Calculated properties

1. D019 Mn3Ga (P6_3/mmc, no. 194): MACE-MPA-0 (machine-learned potential) formation energy -0.07 eV per atom
2. As2 S1 Te2 (R-3m, no. 166): HSE06 hybrid DFT computed smallest direct gap 1.042 eV
3. Ge5Si7C4 (Pm), +2% uniaxial strain along [001]: MACE-MPA-0 (machine-learned potential) energy relative to the unstrained cell 1.987 meV/atom, uniaxial stress, positive in tension 2.056 GPa
4. Cs2TaOBr5 (I4mm), on the lattice of Cs2TaOCl5: r2SCAN meta-GGA hole mass (harmonic mean over directions) 0.972 m_e